Simulation summary

According to DFT (PBEsol), CsRbMgCrH6 in P3m1 (spins alternating (10-11) planes) has a cell volume per atom of 16.3 Å3/atom.